| Compound | Space group | System | Functional | Remark | Highest stable charge state [e] |
|---|---|---|---|---|---|
| diamond cubic silicon | No. 227 | Fe_Si defect | HSE06 | this method missed its lab check | 1 |
| rhombohedral BaO₃Ti | - | K substitutional on Ti | r2SCAN with HSE06 band edges | a charge may not be stable; a further charge may be stable | 1 |